keatite (SiO2) in P43212, -4.5% uniaxial strain along [110] by PET-OMat-S (machine-learned potential) => strain energy per atom 5.815 meV atom⁻¹, tension-positive uniaxial stress -2.668 GPa
Cr₅Ir in P4/mmm, tetragonal, (100) biaxial strain, ε = -3% by PET-OMat-S (machine-learned potential) => strain energy per atom 29.03 meV atom⁻¹, mean in-plane stress σ_∥ (positive = tensile) -12.93 GPa
GeS2 in I-42d, +3% uniaxial strain along [001] by r2SCAN meta-GGA => strain energy per atom 1.170 meV atom⁻¹, tension-positive uniaxial stress 0.530 GPa
B2 CoFe, +1.6% [001] uniaxial strain, lateral dimensions fixed by EAM (force field) => strain energy per atom 1.991 meV atom⁻¹, tension-positive uniaxial stress 3.474 GPa
AuBr₄Cl₂Cs₂Cu in I4/mmm, tetragonal, -3% [100] uniaxial strain, lateral dimensions fixed by MACE-MPA-0 (machine-learned potential) => strain energy per atom 2.083 meV atom⁻¹, tension-positive uniaxial stress -0.668 GPa
Ruddlesden-Popper Ba₄S₁₀Zr₃ in I4/mmm, tetragonal, -3% [110] uniaxial strain by DFT (PBEsol) => strain energy per atom 6.215 meV atom⁻¹, tension-positive uniaxial stress -2.611 GPa
Mg3BN3 in P4/mmm, +1% uniaxial strain along [001] by DFT (PBEsol) => strain energy per atom 0.786 meV atom⁻¹, tension-positive uniaxial stress 2.497 GPa
ordered Ta₀.₂₅Nb₀.₇₅Ni₂ in P3m1, trigonal, (101̄0) biaxial strain, ε = +1% by PET-OMAD-S (machine-learned potential) => strain energy per atom 2.363 meV atom⁻¹, mean in-plane stress σ_∥ (positive = tensile) 3.008 GPa
Au₈InPd₂Sn in P1̄, triclinic, (001) biaxial strain, ε = -0.75% by PET-OMat-S (machine-learned potential) => strain energy per atom 0.533 meV atom⁻¹, mean in-plane stress σ_∥ (positive = tensile) -0.610 GPa
CoNi7Si2Ge2 in Pm, -1% biaxial strain in the (010) plane by PET-OMat-S (machine-learned potential) => strain energy per atom 1.674 meV atom⁻¹, mean in-plane stress σ_∥ (positive = tensile) -2.394 GPa
Ca₃OSi in Imma, orthorhombic, +0.5% [010] uniaxial strain by SOGGA => strain energy per atom 0.151 meV atom⁻¹, tension-positive uniaxial stress 0.589 GPa
CoGePt₃Si₃ in Pm, monoclinic, -2.4% biaxial (010) strain at constant perpendicular cell length by MACE-MPA-0 (machine-learned potential) => strain energy per atom 23.43 meV atom⁻¹, mean in-plane stress σ_∥ (positive = tensile) -11.33 GPa